Si–N bond-breaking reaction between HF₂⁻ and a cluster mimicking silicon nitride (SiF₃-NHSiH₃) under aqueous conditions, no further explicit waters, etchant at 1 mol/L, associative path; ωB97M-V/SMD//B3LYP-D4 (remark: this method missed its lab check; with so few waters the separated reactants lie too high, so the etchant seems too reactive; ωB97M-V's Si-N barriers are far below those from measured etch rates); gas-phase electronic term ΔE‡_gas of the Gibbs energy of activation at 25 °C 98.0 kJ mol⁻¹; continuum solvation contribution to the Gibbs energy of activation at 25 °C -64.0 kJ mol⁻¹; ΔZPE term of the free-energy barrier ΔG‡ at 25 °C 0.9 kJ mol⁻¹; thermal enthalpy contribution to ΔG‡ at 25 °C -3.2 kJ mol⁻¹; activation entropy term −TΔS‡ at 25 °C 7.7 kJ mol⁻¹
aqueous cleavage of the Si-O bond of SiH2(SiH3)-OH (a cluster model of silicon) by F⁻, 3 further explicit waters, etchant at 1 mol/L, associative path; ωB97M-V/SMD//B3LYP-D4 (remark: this method missed its lab check; rough, as its top isn't a saddle); gas-phase electronic term ΔE‡_gas of the Gibbs energy of activation at 25 °C -10.5 kJ mol⁻¹; continuum solvation contribution to the Gibbs energy of activation at 25 °C 42.2 kJ mol⁻¹; ΔZPE term of the free-energy barrier ΔG‡ at 25 °C 1.7 kJ mol⁻¹; thermal enthalpy contribution to ΔG‡ at 25 °C -0.2 kJ mol⁻¹; activation entropy term −TΔS‡ at 25 °C 49.7 kJ mol⁻¹
the aqueous cleavage of the Si-Ge bond of Si(SiH3)2(OH)-GeH3 (a cluster model of SiGe) by F⁻, 3 further explicit waters, etchant at 1 mol/L, associative path; ωB97M-V/SMD//B3LYP-D4 (remark: this method missed its lab check; rough, as its top isn't a saddle; a lower path may exist; ωB97M-V's barriers for Ge and SiGe are far above those from measured etch rates); gas-phase electronic term ΔE‡_gas of the Gibbs energy of activation at 25 °C -53.0 kJ mol⁻¹; continuum solvation contribution to the Gibbs energy of activation at 25 °C 46.7 kJ mol⁻¹; ΔZPE term of the free-energy barrier ΔG‡ at 25 °C 5.4 kJ mol⁻¹; thermal enthalpy contribution to ΔG‡ at 25 °C -1.1 kJ mol⁻¹; activation entropy term −TΔS‡ at 25 °C 56.8 kJ mol⁻¹
rupture of the Si–Cl bond in SiH₃-Cl on reaction with F⁻ in aqueous medium, 3 further explicit waters, etchant at 1 mol/L, associative path; ωB97M-V/SMD//B3LYP-D4 (remark: this method missed its lab check; rough, as its top isn't a saddle); gas-phase electronic term ΔE‡_gas of the Gibbs energy of activation at 25 °C -34.4 kJ mol⁻¹; continuum solvation contribution to the Gibbs energy of activation at 25 °C 19.2 kJ mol⁻¹; ΔZPE term of the free-energy barrier ΔG‡ at 25 °C 4.3 kJ mol⁻¹; thermal enthalpy contribution to ΔG‡ at 25 °C 4.1 kJ mol⁻¹; activation entropy term −TΔS‡ at 25 °C 36.8 kJ mol⁻¹